First-principles data

- FeRu4Si in P-6m2: DFT (r2SCAN) ρ 10.27 g/cm³, formation energy ΔE$_{cp}$ relative to the most competing phases 270 meV/atom, cohesive energy of the solid 5.79 eV/atom, density of states at the Fermi level 0.74 per eV per atom